compound & space group & system & observed & theory & remark & result \\
\hline
K2ThSeS2 & C2/m & N on S's site & - & r2SCAN+rVV10 with HSE06 band edges & further charges may be stable & number of unpaired electrons per defect of charge +2 1; number of unpaired electrons per defect of charge +1 0.00; number of unpaired electrons per defect of charge -1 0.00 \\
wolframite-type GaTaO4 & P2/c & (111) surface, ending in O over O and O, from the bulk band edges & - & hybrid DFT (HSE06) & - & VBM depth below vacuum 8.71 eV \\
Bi6Ti3RuO18 & P1 & (010) surface, ending in 3 O (out of 4 O) over 2 O and 3 Bi and, on the other side, ending in O (out of 4 O) over 2 O & - & DFT (r2SCAN) & - & γ_avg 0.97 J/m2; half the trace of the mean surface stress tensor (tensile positive) -0.2 N/m \\
Dy2OS2 & Pnma & O self-interstitial, under the most favorable growth conditions for the defect & - & r2SCAN with HSE06 band edges & further charges may be stable & defect formation energy at mid-gap 1.34 eV \\
ordered CdTe0.5Se0.5 & P3m1 & (11-20) surface, Cd2TeSe termination above Cd2TeSe & - & r2SCAN+rVV10 & - & tensile surface stress τ averaged over in-plane directions 0.3 N/m \\
BaNdGaO4 & P212121 & small electron polaron & - & DFT (r2SCAN) & - & self-trapping energy EST 0.83 eV; depth of the level below the bottom of the conduction band 2.71 eV; lattice distortion energy 1.88 eV; migration barrier 0.41 eV \\
Ca2AuSi2 & C2/m & (0 1 0) surface, Ca2AuSi2 termination above Ca2AuSi2 & - & DFT (r2SCAN) & - & vacuum work function 3.30 eV \\
ordered MgSe0.2S0.8 & I4/mmm & N incorporated on the Se sublattice & - & r2SCAN with HSE06 band edges & further charges may be stable & luminescence band width at 300 K for capture of an electron by the defect with charge 0 0.42 eV \\
wurtzite-kesterite Ag2ZnSiS4 & - & F incorporated on the S sublattice, 2a (0.82, 0.34, 0.72), allowed μi giving the lowest defect ΔHf & - & r2SCAN with HSE06 band edges & - & formation energy E_f of the defect with charge +1 for a Fermi level at the top of the valence band -0.24 eV; formation energy E_f of the defect with charge 0 for a Fermi level at the top of the valence band 2.45 eV; formation energy E_f of the defect with charge -1 for a Fermi level at the top of the valence band 4.53 eV \\
Ba2LaTaO6 & P21/c & O vacancy, 4e site (0.2, 0.0, 0.27) & - & hybrid DFT (HSE06) & further charges may be stable & (2+/+) double donor level above the valence band 3.58 eV; (2+/+) double donor level below the conduction band 1.52 eV; (+/0) donor level above the valence band 4.40 eV; (+/0) donor level below the conduction band 0.69 eV \\
beta-calcium nitride & - & interstitial Li atom & - & r2SCAN with HSE06 band edges & - & (+/0) donor level above the valence band 1.70 eV; (+/0) donor level below the conduction band 0.02 eV \\
beta-gallium oxide & - & Ti incorporated on the Ga sublattice adjacent to C incorporated on the O sublattice & - & DFT (r2SCAN) & the host may rearrange around C_O(+2) & complex binding energy for (C(O)-Ti(Ga))••• formed from C(O)•• + Ti(Ga)• (positive if bound) -0.68 eV \\
Ba3Cd2As4 & C2/m & (1 0 0) surface, As termination above Cd & - & r2SCAN+rVV10 & - & vacuum work function 4.37 eV \\
arsenopyrite-type RuSbS & - & Br incorporated on the S sublattice, under the most favorable growth conditions for the defect & - & r2SCAN with HSE06 band edges & - & defect formation energy at mid-gap 1.69 eV \\
tantalum hemicarbide & Pnnm & - & Ta2C (P-3m1): formation enthalpy -0.72 eV/atom (298.15 K) & DFT (r2SCAN) & - & formation energy from the elements -0.65 eV per atom \\
Fe3Al2Si3 & P-1 & Fe vacancy, Wyckoff position 2i (0.36, 0.03, 0.23), at the chemical potential limit that most favours the defect & - & r2SCAN with HSE06 band edges & - & defect formation energy at mid-gap 1.12 eV \\